Simulation summary

At the r2SCAN + spin-orbit coupling level, hole-type charge carriers in Ba2TiS4 (space group P2_1/m) shows an absolute Seebeck coefficient S(T = 900 K) at doping level N = 1e+18 cm⁻³ of 750 μV/K, an absolute Seebeck coefficient S(T = 900 K) at doping level N = 1e+19 cm⁻³ of 552 μV/K, an absolute Seebeck coefficient S(T = 900 K) at doping level N = 1e+20 cm⁻³ of 354 μV/K and an absolute Seebeck coefficient S(T = 900 K) at doping level N = 1e+21 cm⁻³ of 158 μV/K.